V (Pm-3n); r²SCAN; density: 6.238 g/cc; mean nearest-neighbor separation: 2.455 Å; lattice parameter a: 4.769 Å; d_avg (V site to first-shell neighbours): 2.748 Å [expt.: V (bcc, Im-3m): density 6.1 g/cm³]
La4GeZrO10 (Amm2), on the lattice of La4HfZrO10; PBEsol; optical transition energy (median): 7.917 eV
C4H6O2 (Fdd2), at 2 GPa; HSE06+D3 (remark: doubtful); hole effective mass (harmonic mean over directions): 4.011 mₑ
MgPb4SSe4 (I4/m), +1% biaxial strain in the (001) plane; SG4; electron effective mass m*: 0.19 mₑ